Calculated properties

We ran r2SCANh on Ca2CdTeO6 (P21/c) and found that its magnetic moment per atom is 0.00 μ_B/atom.

When Cu2Mn5O12 (P-1) is calculated with r2SCAN+U, the heat of formation is -1.57 eV/atom.

We ran PBE on cesium hexafluoroiodate(V) (Fm-3m) and found that its V/N is 32.4 Å3/atom.

Experimentally, Li2SiF6 (P321) has a formation enthalpy of -2880 kJ/mol, or -3.317 eV/atom (298.15 K). When Li2SiF6 (P42/mnm) is calculated with PBE, the heat of formation is -3.11 eV/atom.

We ran r2SCANh on BaAlSiH (Pmn21) and found that its heat of formation is -0.54 eV/atom.

We ran r²SCAN on caesium orthovanadate (I-43m) and found that its theoretical density is 4.41 g/cc and its E_coh is 4.52 eV/atom.

We ran r2SCAN+U+rVV10 on Mn2CrBrCl5 (Cm) and found that its V/N is 23.6 Å3/atom.

When lithium magnesium orthosilicate (I-42m) is calculated with r²SCAN (remark: without LO-TO splitting), the highest Γ-point phonon frequency is 880 cm^-1.

We ran r2SCAN+rVV10 on CuTiO3 (P4/nmm) and found that its magnetic moment per atom is 0.00 μ_B/atom.

When Ce2Mo3O10 (I4/mmm) is calculated with r2SCAN+U, the theoretical density is 6.24 g/cc, the energy above the lowest-energy combination of other phases is 151 meV/atom and the density of states at the Fermi energy is 0.07 per eV per atom.

We ran PBE on Cr2MnP (I-42m) and found that its theoretical density is 6.96 g/cc, its energy above the lowest-energy combination of other phases is 42 meV/atom, its E_coh is 4.25 eV/atom and its density of states at the Fermi energy is 1.01 per eV per atom.

We ran r²SCAN on Ti3Mo2S2 (Imm2) and found that its V/N is 15.4 Å3/atom.

We ran DD-r2SCANH with spin-orbit coupling on RbAl(SeO4)2 (P-3m1) and found that its computed Eg is 7.98 eV.

In the lab, TlSbS2 (P-1) shows a band gap of 1.54 eV (300 K, indirect, electroabsorption). When TlSbS2 (C2/c) is calculated with r2SCAN+rVV10, the computed Eg is 1.00 eV.

We ran r²SCAN on caesium hexafluorotantalate (R-3) and found that its theoretical density is 4.89 g/cc, its energy above the lowest-energy combination of other phases is -64 meV/atom and its E_coh is 5.28 eV/atom.

We ran HSE06 on Li2Be(NH2)4 (C2) and found that its V/N is 7.9 Å3/atom.